α-cristobalite SiO$_{2}$(101) surface with 4.9 single silanol groups per nm², band of the O-H stretch of OH bonded to Zr (one mode per cell) at the reacting site after the step Zr-O-H* + HfCl4 → Zr-O-HfCl3* + HCl (earlier: ZrCl4 binds at O-H and loses Cl as HCl, then H2O replaces the grafted group's Cl with OH, releasing HCl (three times)), 1.6 nm² per periodic cell
functional: r2SCAN+rVV10
remark: the product may have lower forms
average length of the bonds undergoing the stretching vibration: 0.959 Å
Cartesian force constant of the bonded pair projected onto the bond axis: 50.8 eV/Å²